Computed values

Formula	Space group	Case	Method	Remark	Result
PtTiTe4	P2/m, #10	-	PBEsol+DMFT	-	largest lasting moment of a d shell in the paramagnet 0.281 μB; largest instantaneous moment of a d shell 1.549 μB; mass enhancement of the quasiparticles 1.214
CoPd2PtNi4	P4/mmm	-	PBEsol+DMFT	-	largest lasting moment of a d shell in the paramagnet 1.744 μB; largest instantaneous moment of a d shell 1.935 μB
MoNiH6	R-3m, #166	-	PBEsol+DMFT	-	largest lasting moment of a d shell in the paramagnet 0.307 μB; largest instantaneous moment of a d shell 1.808 μB; mass enhancement of the quasiparticles 1.233
WTiB2	Amm2, #38	-	PBEsol+DMFT	-	largest lasting moment of a d shell in the paramagnet 0.070 μB; largest instantaneous moment of a d shell 1.557 μB; mass enhancement of the quasiparticles 1.044
CrZr4N5	R-3m, #166	+2.4% uniaxial strain along [0001]	PBEsol+DMFT	-	largest lasting moment of a d shell in the paramagnet 2.145 μB; largest instantaneous moment of a d shell 2.588 μB
Ni3Pt4Ir	I4/mmm, #139	-	PBEsol+DMFT	-	largest lasting moment of a d shell in the paramagnet 0.340 μB; largest instantaneous moment of a d shell 1.066 μB; mass enhancement of the quasiparticles 1.601
Ga3Co2Ta3	P-62m, #189	-	PBEsol+DMFT	-	largest lasting moment of a d shell in the paramagnet 0.322 μB; largest instantaneous moment of a d shell 1.454 μB; mass enhancement of the quasiparticles 1.298
LaCu2O4	I41/a	-	PBEsol+DMFT	-	largest lasting moment of a d shell in the paramagnet 0.306 μB; largest instantaneous moment of a d shell 0.863 μB; mass enhancement of the quasiparticles 2.106
Fe3Cu4	R3	-	PBEsol+DMFT	-	largest lasting moment of a d shell in the paramagnet 2.155 μB; largest instantaneous moment of a d shell 2.530 μB
SnNi4Nd	Cmmm, #65	-	PBEsol+DMFT	-	largest lasting moment of a d shell in the paramagnet 0.095 μB; largest instantaneous moment of a d shell 1.006 μB; mass enhancement of the quasiparticles 1.413
Sn2CrTi5O	Cm, #8	-	PBEsol+DMFT	-	largest lasting moment of a d shell in the paramagnet 0.423 μB; largest instantaneous moment of a d shell 2.034 μB; mass enhancement of the quasiparticles 1.346
MnPt6Zn	P4/mmm	-	PBEsol+DMFT	-	largest lasting moment of a d shell in the paramagnet 3.884 μB; largest instantaneous moment of a d shell 3.999 μB
CrGa3	I4/mmm	on the lattice of CrAl3	PBEsol+DMFT	-	largest lasting moment of a d shell in the paramagnet 2.542 μB; largest instantaneous moment of a d shell 3.051 μB
FeCs2BrF6	I4/mmm, #139	-1.2% uniaxial strain along [110]	PBEsol+DMFT	-	largest lasting moment of a d shell in the paramagnet 4.791 μB; largest instantaneous moment of a d shell 4.811 μB
cubic perovskite BaNbO3	Pm-3m	at 6 GPa	PBEsol+DMFT	-	largest lasting moment of a d shell in the paramagnet 0.163 μB; largest instantaneous moment of a d shell 1.482 μB; mass enhancement of the quasiparticles 1.219
Tl3Pd4	R-3, #148	-	PBEsol+DMFT	-	largest lasting moment of a d shell in the paramagnet 0.008 μB; largest instantaneous moment of a d shell 0.638 μB; mass enhancement of the quasiparticles 1.002
Ti2MgO4	Cmcm, #63	-	PBEsol+DMFT	-	largest lasting moment of a d shell in the paramagnet 0.200 μB; largest instantaneous moment of a d shell 1.341 μB; mass enhancement of the quasiparticles 1.432
In4AuPd5	P4/mmm, #123	+1% biaxial strain in the (100) plane	PBEsol+DMFT	-	largest lasting moment of a d shell in the paramagnet 0.012 μB; largest instantaneous moment of a d shell 0.632 μB; mass enhancement of the quasiparticles 1.005
CoFeMn2O4	I-4, #82	-	PBEsol+DMFT	not the ground state	largest lasting moment of a d shell in the paramagnet 4.765 μB; largest instantaneous moment of a d shell 4.789 μB
bcc V	-	-	PBEsol+DMFT	-	largest lasting moment of a d shell in the paramagnet 0.331 μB; largest instantaneous moment of a d shell 1.928 μB; mass enhancement of the quasiparticles 1.344
Ni4Pd3Pt	I4/mmm, #139	-3% biaxial strain in the (001) plane	PBEsol+DMFT	-	largest lasting moment of a d shell in the paramagnet 0.451 μB; largest instantaneous moment of a d shell 1.050 μB; mass enhancement of the quasiparticles 2.111
Al2MnV	P4/mmm, #123	-	PBEsol+DMFT	-	largest lasting moment of a d shell in the paramagnet 2.307 μB; largest instantaneous moment of a d shell 2.781 μB
Fe6TlGe	P4/mmm	-	PBEsol+DMFT	-	largest lasting moment of a d shell in the paramagnet 2.206 μB; largest instantaneous moment of a d shell 2.539 μB
ZnPt6Co4Fe	Pmm2, #25	-	PBEsol+DMFT	-	largest lasting moment of a d shell in the paramagnet 2.560 μB; largest instantaneous moment of a d shell 2.797 μB
HfNi7	P-6m2	-	PBEsol+DMFT	-	largest lasting moment of a d shell in the paramagnet 0.285 μB; largest instantaneous moment of a d shell 1.049 μB; mass enhancement of the quasiparticles 1.826
Cu6AgNi	Pmm2, #25	+2% biaxial strain in the (010) plane	PBEsol+DMFT	-	largest lasting moment of a d shell in the paramagnet 0.201 μB; largest instantaneous moment of a d shell 0.984 μB; mass enhancement of the quasiparticles 1.341
NbHf3O8	Cmmm, #65	-	PBEsol+DMFT	-	largest lasting moment of a d shell in the paramagnet 0.933 μB; largest instantaneous moment of a d shell 1.480 μB
Au3PdLiC6N6	P312, #149	-	PBEsol+DMFT	-	largest lasting moment of a d shell in the paramagnet 1.354 μB; largest instantaneous moment of a d shell 1.543 μB
TiN	P-6m2, #187	-	PBEsol+DMFT	-	largest lasting moment of a d shell in the paramagnet 0.218 μB; largest instantaneous moment of a d shell 1.431 μB; mass enhancement of the quasiparticles 1.293
Co4Si5	I4/mmm	-	PBEsol+DMFT	-	largest lasting moment of a d shell in the paramagnet 0.088 μB; largest instantaneous moment of a d shell 1.330 μB; mass enhancement of the quasiparticles 1.262
TiZr3O8	I-42m, #121	-	PBEsol+DMFT	-	largest lasting moment of a d shell in the paramagnet 0.000 μB; largest instantaneous moment of a d shell 1.185 μB
Ni7CoB4	Amm2, #38	+2% uniaxial strain along [001], other dimensions held	PBEsol+DMFT	-	largest lasting moment of a d shell in the paramagnet 0.399 μB; largest instantaneous moment of a d shell 1.466 μB; mass enhancement of the quasiparticles 1.498